Simulation summary

Crystal & Symmetry & System & Method & Remark & Result \\
\hline
PdAgSn$_2$ & P$\bar{3}$m1 & (10$\bar{1}$0) facet, 10.8 Å film & DFT-PBEsol & - & computed band gap 0.00 eV \\
Mg3Zn4O7 & C2/m & neutral Mg-on-Zn antisite (site 1 of 2), 42-atom cell & DFT (LDA) & - & computed widest gap near the Fermi level 2.162 eV; computed gap between filled and empty levels 2.162 eV \\
NiAu2Zn & P4mm & (110) surface, 4.0 Å film & r²SCAN+rVV10 & doubtful & density of states within about 0.2 eV of the Fermi level 0.541 states/eV per atom \\
FeAuSb$_4$ & P2/m & (110) facet, 6.3 Å film & WC & doubtful: it includes the strain energy of another functional's geometry & surface energy 0.72 J/m² \\
CuNiV2O7 & Cc & - & DFT-HSE06 & - & computed band gap 3.05 eV \\
Ca$_4$ZrPd$_5$ & P4/mmm & - & DFT-PBEsol & - & volume 20.4 Å³ per atom \\
Ba$_2$IrO$_4$ & P4/mmm & V$_{\mathrm{O}}^{0}$, 28-atom cell, from the pure elements & DFT-PBEsol & not the ground state & formation energy 3.30 eV \\
β-germanium(IV) nitride & - & Ni$_{\mathrm{Ge}}$, 8.33% Ni & DFT-PBEsol & doubtful: the moment doesn't fit the electron count, so bands are partly filled on this k-mesh & net spin moment of the cell 2.522 μB; largest spin moment on one atom 1.268 μB \\